compound, space group, functional, formation energy [eV per atom]
tetragonal ordered Mg0.8Hg0.2O, I4/m, mBEEF, -2.3
tetragonal CaMnCoP2, I-4m2, r2SCAN, -0.8